Simulation summary

orthorhombic ScGa2In3N6 (Pmm2, orthorhombic); vdW-DF3-opt2 (remark: doubtful: it includes the strain energy of another functional's geometry); E_mix (ref. Ga5ScN6 and In5ScN6, both Pmm2) 21.99 meV per atom